In the lab, Gd on Si shows a Schottky barrier for electrons of 0.37 eV (n-type; contact is a silicide of the listed metal). At the r2SCAN with HSE06 band edges level, the Gd/Si (001) contact (remark: 4f levels left out) shows a ΦBn of 0.0873 eV and a ΦBp of 1.03 eV.

At the r2SCAN+rVV10 level, the Cu3Au (111)/Al2O3 (11−20) (corundum structure) interface shows a separation between the metal and substrate slabs of 1.96 Å.